DFT results

compound, case, functional, remark, quadrupole coupling C_Q of ¹⁷O [MHz], field-gradient asymmetry η
amorphous InZnO_x (In/Zn = 1/1), "O atom (bonded to 3 In and 1 Zn; 3.32 Å from the defect) at an O vacancy holding one H (charge +1; as H on metal; the missing O was bonded to 1 In and 3 Zn; nearest metals Zn at 1.9 Å, Zn at 2.0 Å, Zn at 2.2 Å, In at 2.4 Å and Zn at 3.0 Å)", r²SCAN, such values missed their lab check; a learned potential made the glass, -1.98, 0.81